Computed values

At the HSE06 level, AgAuS4 (#13) (under biaxial strain of +3% in the (001) plane) shows a computed band gap of 1.25 eV. At the TM level, RuLaSr2O6 (#2) shows a computed band gap of 0.47 eV.